Within r2SCAN, the titanium–nitrogen complex (Ti_Hf–N_O) in monoclinic HfO2 in No. 14 (charge -1, on the O site with 4 Hf at 2.14 to 2.25 Å, atom: Hf with 6 O at 2.04 to 2.25 Å and 1 N at 2.16 Å, 2.2 Å from the defect) is found to have a net Bader charge on Hf in the ground state of 2.60 e and a change in Hf Bader charge relative to the perfect crystal of -0.05 e.